* AgScSe2 (#156): DFT (PBEsol) volume 22.9 Å³ per atom
* CuNi7Sn8 (#164): DFT (r2SCAN) volume 17.2 Å³ per atom
* W5Al2C3 (R-3m): DFT (PBEsol) volume 12.6 Å³ per atom
* UFeS3 (#63): SevenNet-l3i5 (machine-learned potential) volume 16.6 Å³ per atom
* ZrTaSTe3 (#156), -3% (0001) biaxial strain: r2SCAN+D3(BJ) volume 25.6 Å³ per atom
* Sr2Se3 (#2): r2SCANh volume 30.1 Å³ per atom
* Sr3BiO6 (#148), uniaxially strained by -0.5% along [0001]: DFT (LDA) volume 16.0 Å³ per atom
* Ba2CdUO6 (#225): DFT (PBEsol) volume 15.9 Å³ per atom
* Hf2FePtSb2 (I-42d), -2.4% biaxial strain in the (001) plane: DFT (PBEsol) volume 19.0 Å³ per atom
* Pb4MgSe3Te2 (#166): PBE0 volume 29.6 Å³ per atom
* WRh2Al (#123), +2% (100) biaxial strain: hybrid DFT (HSE06) volume 14.1 Å³ per atom
* Hg5Se3Te2 (#44), under an applied pressure of 1 GPa: DFT (r2SCAN) volume 31.3 Å³ per atom
* NaCdF3 (#161), uniaxially strained by -1% along [11-20]: DFT (r2SCAN) volume 14.2 Å³ per atom
* Ti4Mg3 (#139): MACE-MPA-0 (machine-learned potential) volume 19.1 Å³ per atom
* Sc6ZnS2 (#189), ordered P-62m structure with 67% unlike-atom pairs: PET-OMat-S (machine-learned potential) volume 19.1 Å³ per atom
* Pb2SnZnS4 (Pm): DFT (r2SCAN) volume 28.1 Å³ per atom